- bare Ru(0001) versus amorphous Al2O3 with 7.2 OH per nm², initial uptake of isopropoxodimethylaluminium after the inhibitor aniline (100 Pa; a full layer wherever it stays), precursor at 10 Pa: transition-state theory on optB88-vdW//r2SCAN+rVV10 (no better than guessing on published processes) (remark: r2SCAN+rVV10 missed its lab check on sticking probabilities; first steps on ideal surfaces, not a film's selectivity; one patch of a glass that a learned potential made; the slab has a lower form; this approach missed its lab check on selectivity; uptake on Ru(0001) may be too high) base-10 logarithm of the uptake rate on Ru(0001) relative to Al2O3 at 150 °C 0.0